First-principles data

wurtzite GaN in P63mc, no. 186, N vacancy adjacent to Cd on the Ga site, charge +1, spin 1/2, about Cs symmetry, nucleus: Ga with 4 N at 1.93 to 1.99 Å, 6.23 Å from the atom with the most spin, mean of 2 alike | PBEsol on HSE06 geometries (remark: this charge is never the stable one; rough, as it's sensitive to the k-mesh; the isotropic part lacks core polarization) | isotropic hyperfine parameter a(⁶⁹Ga): 29.4 MHz | b(⁶⁹Ga) (axial hf term, A∥ = a + 2b): 1.49 MHz